DFT results

* MoS2 (molybdenum(IV) sulfide) (P63/mmc), 2H polytype, [0001] uniaxial tension, all other stress components zero: r2SCAN+rVV10 strain energy (at 1% tensile strain) 0.2 meV/atom, strain energy (at 2.5% tensile strain) 1.4 meV/atom, strain energy (at 5% tensile strain) 4.9 meV/atom, strain energy (at 7.5% tensile strain) 9.5 meV/atom, strain energy (at 8.8% tensile strain) 12.0 meV/atom, strain energy (at 10% tensile strain) 14.5 meV/atom
* the reaction MoH2Cp2* → MoH2(Cp)* + (Cp)* on Si-terminated tetragonal MoSi2(112) precovered with 19.4 Mo per nm², 1.65 nm² cell: optB88-vdW//rev-vdW-DF2 (remark: the same calculation in rev-vdW-DF2 missed its lab check on clean surfaces' barriers; an adsorbate's ring lies on the surface, and has nearly left its metal; an adsorbed state may be short-lived; the surface itself rearranges; DFT didn't follow the whole path) activation barrier from the adsorbed reactant 0.49 eV
* amorphous In-Zn mixed oxide with a molar In-to-Zn ratio of 1:2, O atom (bonded to 4 In; 3.06 Å from the defect) at interstitial H (charge -1; as a hydroxyl; nearest metals In at 2.5 Å, In at 2.6 Å, In at 2.8 Å, In at 2.9 Å and In at 3.3 Å): HSE06 on r2SCAN geometries (remark: such values missed their lab check; a learned potential made the glass; metals trap two of the electrons, and in HSE06 such forms are almost never as stable as charge +1; includes a lasting rearrangement of the glass) quadrupole coupling C_Q of ¹⁷O -2.67 MHz
* GaP (gallium(III) phosphide) (F-43m), indium on the gallium sublattice at the Ga core of an undissociated 60° perfect dislocation, Burgers vector 1/2⟨110⟩, line along ⟨110⟩, glide plane (111), core structure: glide set, with a 5/7 ring and a single period, one defect per 15.4 Å of line: HSE06 on r2SCAN geometries (remark: the same calculation in r2SCAN missed its lab check in Si) binding energy to the dislocation (positive if they attract, charge 0) 0.40 eV
* amorphous In-Ga-Zn oxide (In:Ga:Zn = 4:1:1), Zn atom (bonded to 4 O; 3.07 Å from the defect) at an O vacancy with one H 2.6 Å away (charge -1; as H on metal; the missing O was bonded to 3 In and 1 Zn; the metals nearest to the vacant site are Ga at 1.7 Å, In at 1.7 Å, In at 2.5 Å, In at 2.9 Å and Zn at 3.2 Å): HSE06 on r2SCAN geometries (remark: such values missed their lab check; a learned potential made the glass; metals trap two of the electrons, and in HSE06 such forms are almost never as stable as charge +1) quadrupole coupling C_Q of ⁶⁷Zn -14.1 MHz
* O vacancy near the interface of HfO2/SiO2 on Si(001) (model 2), 1.6 Å into the amorphous SiO2 from interface 3, the second interface of SiO2 with HfO2, at a site bonded to 1 Hf + 2 Si, Fermi level at the VBM of Si, against O2 molecules: HISS (remark: one site in one model; the defect moves or rebonds away from this site; not converged with the cell's size; not checked against measurements) formation energy (charge +2) 6.39 eV
* monoclinic hafnium dioxide, Ta_Hf-Al_Hf pair, charge +1, spin 1/2, about C1 symmetry, nucleus: O with 3 Hf at 2.03 to 2.16 Å, 2.94 Å from the atom with the most spin: r2SCAN on HSE06 geometries (remark: a lower, rearranged state exists) quadrupole coupling eQVzz/h of ¹⁷O -0.98 MHz, net spin on the atom (in its Voronoi cell) 0.030 electrons
* Si-N bond breaking by H2O (aqueous, Si3N4 cluster model Si(OH)3-NHSiH3), 1 M etchant, no further explicit water, direct path not via an adduct: PBE0-D3(BJ)/SMD//B3LYP-D4 (remark: this method missed its lab check) Gibbs energy of the reactant complex relative to the separated reactants (25 °C) 6.5 kJ/mol, Gibbs energy of the transition state relative to the separated reactants (Si-O forms and Si-N breaks, 25 °C) 128.6 kJ/mol, Gibbs energy of the product complex relative to the separated reactants (25 °C) -22.4 kJ/mol
* cubic ZnS (F-43m) with Al on 6.25% of the Zn sites (1.6×10²¹ cm⁻³), periodic array of neutral dopants, at the undoped r2SCAN lattice, no spin-orbit coupling: LAK on r2SCAN geometries (remark: not checked against measurements) band velocity relative to the undoped band's (corrected for the array's band folding, at the Fermi surface) 0.96, spectral weight kept by the unfolded band (at the Fermi surface) 94 %, share of the band on Al (at the Fermi surface) 5.0 %, share of the band on the replaced atom before doping (at the Fermi surface) 3.0 %
* SiH3Cl* dissociation into SiH3* and Cl* on the Si-terminated (112) surface of tetragonal WSi2 with 12.9 preadsorbed O atoms per nm², surface cell area 1.24 nm²: rev-vdW-DF2 (remark: the surface itself rearranges; may include a further rebuilding of the surface) Si-Cl distance in the transition state (breaking bond) 2.73 Å, magnitude of the transition state's imaginary frequency (rigid slab) 150 cm-1, net Bader charge on the adsorbate in the transition state -0.33 e, zero-point correction to the forward barrier -0.04 eV
* a-SiO2 surface at a coverage of 4.1 OH/nm², loss peak (mostly the O-H stretch of hydrogen-bonded OH bonded to Si) in the infrared difference spectrum (after less before, reacting groups only, field normal to the surface, 20 cm-1 line width) of the step O-H* + SiMe3(NEt2) → O-SiMe2(NEt2)* + CH4, cell area 1.5 nm²: r2SCAN+rVV10 (remark: such values missed their lab check in r2SCAN+rVV10; one small patch, and a learned potential made the glass; the product may have lower forms) harmonic wavenumber 3604 cm-1
* H-covered 4H-SiC(0001) with one adatom bound to each topmost Si, etch step (*C)3Si• + COF2(g) → (*C)3SiF + COF(g) (the dangling bond taking F from COF2), 0.98 nm² surface cell: HSE06-D3(BJ)//r2SCAN+rVV10 (remark: this method missed its lab check on barriers; on the hexagonally stacked one of this polytype's two terraces; semilocal DFT tends to lower or remove radicals' barriers) activation barrier (from the adsorbed state) 1.11 eV, transition-state energy (relative to the separated reactants) 0.95 eV, reverse barrier (from the adsorbed products) 2.34 eV, overall barrier (largest rise from any state to a later one, desorption included) 1.11 eV